First-principles data

LaPtSb (No. 216)
functional: r2SCAN meta-GGA
hole effective mass (harmonic mean over directions): 0.069 mₑ
polycrystalline shear modulus in the Voigt-Reuss-Hill approximation: 27.69 GPa
VRH-averaged elastic modulus E: 75.56 GPa
C11: 162.1 GPa
C12: 58.19 GPa

LiGaS₂ (No. 122)
functional: r2SCAN meta-GGA
hole effective mass (harmonic mean over directions): 0.624 mₑ
maximum zone-centre vibrational frequency of the computational cell: 379.5 cm-1

Ba₃Ca₃Bi₂SbH₃ (No. 155)
functional: SCAN+rVV10
hole effective mass (harmonic mean over directions): 0.778 mₑ
energy relative to the composition-weighted average of BaCaBiH and BaCaSbH in their P-6m2 forms: 0.491 meV atom⁻¹

Ga₄PAs₂Sb (No. 121)
functional: DFT (PBEsol)
hole effective mass (harmonic mean over directions): 0.086 mₑ
polycrystalline shear modulus in the Voigt-Reuss-Hill approximation: 41.78 GPa
VRH-averaged elastic modulus E: 103.9 GPa
C11: 106.8 GPa
C12: 47.45 GPa

MgZn₃O₂S₂ (No. 5)
functional: r2SCAN meta-GGA
hole effective mass (harmonic mean over directions): 0.651 mₑ
maximum zone-centre vibrational frequency of the computational cell: 518.5 cm-1
energy relative to the composition-weighted average of Zn₂OS and Mg₂OS in their I-42d forms: -1.752 meV atom⁻¹

Zn₃CdAs₄P₄ (No. 1)
functional: DFT (PBEsol)
hole effective mass (harmonic mean over directions): 0.211 mₑ
polycrystalline shear modulus in the Voigt-Reuss-Hill approximation: 31.82 GPa
VRH-averaged elastic modulus E: 80.20 GPa
maximum zone-centre vibrational frequency of the computational cell: 376.4 cm-1
energy relative to the composition-weighted average of CdAsP and ZnAsP in their I212121 forms: 5.389 meV atom⁻¹
VRH Poisson's ratio: 0.260

Li5AgH4At2 (C222)
functional: DFT (PBEsol)
hole effective mass (harmonic mean over directions): 0.396 mₑ

TeAsBr (P3m1)
functional: r2SCAN+D4
hole effective mass (harmonic mean over directions): 0.680 mₑ

KBiSSe (No. 160)
functional: DFT (PBEsol)
remark: doubtful
hole effective mass (harmonic mean over directions): 1.574 mₑ

CaGaInS4 (P4/nbm)
functional: r2SCAN+rVV10
hole effective mass (harmonic mean over directions): 0.802 mₑ

BiSbO₃ (No. 33)
functional: TASK
hole effective mass (harmonic mean over directions): 1.360 mₑ

Al₅N₃O₃ (No. 25)
functional: HSE06 hybrid DFT
remark: doubtful
hole effective mass (harmonic mean over directions): 2.427 mₑ

Ag₂AsPN₄ (No. 82)
functional: vdW-DF3-opt1
remark: doubtful
hole effective mass (harmonic mean over directions): 1.465 mₑ

BaSrGa₄O₈ (No. 162)
functional: r2SCAN meta-GGA
remark: doubtful
hole effective mass (harmonic mean over directions): 3.150 mₑ

Be₃Hg₂ZnS₆ (No. 156)
functional: r2SCAN+SOC
hole effective mass (harmonic mean over directions): 0.788 mₑ

CdMg2Zn2Se5 (R3m)
functional: r2SCAN meta-GGA
hole effective mass (harmonic mean over directions): 0.475 mₑ